* CoNi2Al4(0001) surface in R-3m, no. 166, 19.4 Å film: r2SCAN meta-GGA mean NN distance 2.421 angstrom, z_max − z_min of the slab's atomic positions 17.74 angstrom, shortest interatomic distance d_min 2.400 angstrom
* Ti3Co2Au3 in P-62m, (10-10) surface, 17.6 Å film: r2SCAN meta-GGA mean NN distance 2.530 angstrom, z_max − z_min of the slab's atomic positions 16.21 angstrom, shortest interatomic distance d_min 2.325 angstrom